PET-OMat-S+D3(BJ) (machine-learned potential) gives CoGa2Se4 (I-42m) (+1.5% biaxial strain in the (001) plane) a cell volume per atom of 23.7 Å³ per atom. r2SCAN meta-GGA gives MoNa2O2S2 (C2/c) a lowest zone-center optical phonon frequency (negative if imaginary) of 42.49 1/cm. r²SCAN+rVV10 predicts that intermetallic IrPdZnGa (F-43m) has a cell volume per atom of 13.7 Å³ per atom. MS1 predicts that the calcium iridium platinum silicide CaIrPtSi2 (I-4m2) has a cell volume per atom of 16.6 Å³ per atom. TPSS predicts that WTe2 (P-6m2) (remark: doubtful: it includes the strain energy of another functional's geometry) has a ΔEf of -0.05 eV atom⁻¹. Experiment gives WTe2 (Pmn21) a formation enthalpy of -38 kJ/mol, or -0.131 eV/atom (single crystal, 298.15 K, fluorine combustion calorimetry). GGA-PBEsol predicts that the rubidium zinc arsenide Rb4ZnAs2 (R-3m) (remark: doubtful) has an εs of 8.6. r²SCAN+D3(BJ) predicts that the cadmium magnesium zinc oxide Cd2MgZn3O6 (P1) has a ΔEf of -1.68 eV atom⁻¹. DFT-LDA predicts that GePbSi2Sn4 (Cm) (+3% biaxial strain parallel to (001)) has a lowest zone-center optical phonon frequency (negative if imaginary) of 33.21 1/cm.